Within GGA-PBEsol, sodium niobium oxide (Amm2, orthorhombic) (-2% axial strain in the [010] direction) is found to have a strain energy of 3.092 meV per atom and a uniaxial stress (+ tensile, − compressive) of -4.017 GPa.